DFT results

Calculations on ScGaAlN<sub>3</sub> [I4mm, no. 107] ((110)-plane biaxial strain: +3%) with HSE06 yield a strain normal to the (110) plane of -2.231 %. Calculations on stannite Cu<sub>2</sub>CdSiTe<sub>4</sub> [I-42m, no. 121] ((110)-plane biaxial strain: +2%) with r2SCAN yield a strain normal to the (110) plane of -1.429 %. Calculations on MgRh<sub>2</sub>NiC [P4/mmm, no. 123] ((110)-plane biaxial strain: -1.6%) with r2SCAN yield a strain normal to the (110) plane of 1.368 %. Calculations on Sn3GeO8 [P-4m2] (-2% biaxial strain in the (110) plane) with r2SCAN yield a strain normal to the (110) plane of 2.269 %. With r2SCAN, we obtain for Co<sub>2</sub>HfSi<sub>2</sub> [I4/mmm, no. 139] ((110)-plane biaxial strain: +1%) a strain normal to the (110) plane of -0.537 %. Calculations on MgZn2O3 [I-4m2] (-1.5% biaxial strain in the (110) plane) with r2SCAN yield a strain normal to the (110) plane of 2.178 %.